Simulation summary

## V7Rh (Im-3m), neutral vanadium-on-Rh antisite, supercell size: 32 atoms
DFT-LDA results
density of electronic states g(E) within roughly 0.4 eV on either side of the Fermi level: 1.332 states/eV per atom